Task: estimate the DFT (r2SCAN) result for Ba₃RhZn₂ in Cmcm, No. 63.
Answer: mass density 5.28 g/cm^3, decomposition energy (negative if stable) 36 meV atom⁻¹, cohesive energy (E_coh) 2.68 eV atom⁻¹ and density of states at the Fermi level 0.70 per eV per atom

Task: estimate the DFT (r2SCAN) result for CdRuSc₂ in P4/mmm, No. 123.
Answer: mass density 6.57 g/cm^3, decomposition energy (negative if stable) -34 meV atom⁻¹, cohesive energy (E_coh) 4.40 eV atom⁻¹ and density of states at the Fermi level 0.52 per eV per atom

Q: What does r2SCAN+rVV10 give for Bi₃In₅ in I4/mcm, No. 140?
A: The mass density is 8.81 g/cm^3, the decomposition energy (negative if stable) is 55 meV atom⁻¹, the cohesive energy (E_coh) is 2.57 eV atom⁻¹ and the density of states at the Fermi level is 0.49 per eV per atom.

Task: estimate the DFT (r2SCAN) result for FO₁₂Sr₅V₃ in P6₃/m, No. 176.
Answer: mass density 4.13 g/cm^3, decomposition energy (negative if stable) -23 meV atom⁻¹ and cohesive energy (E_coh) 5.99 eV atom⁻¹